Simulation summary

[r2SCAN+rVV10] HCOOH adsorbed on bare monoclinic HfO2(001), coverage 0.95 per nm², intact (remark: the surface is metastable, as it has a lower form; at best metastable, as a reacted form is lower in r2SCAN+rVV10; a bond of the surface opens): minimum O-Hf distance between adsorbate O and surface Hf = 1.99 Å, minimum C-O distance between adsorbate C and surface O = 1.40 Å, H-bond distance (shortest), adsorbate O-H donor, H···O acceptor = 2.18 Å, largest Δd(C-O) on adsorption = 0.141 Å, largest Δd(O-H) on adsorption = 0.008 Å, largest Δd(C-H) on adsorption = -0.005 Å